First-principles data

| Crystal | Symmetry | Functional | Bulk elastic modulus [GPa] |
|---|---|---|---|
| tetragonal Cu₅PtCsP₂ | P4/mmm | DFT (PBEsol) | 54 |
| rhombohedral Zr₂MgLi₂N₄ | R-3m | DFT (r2SCAN) | 161 |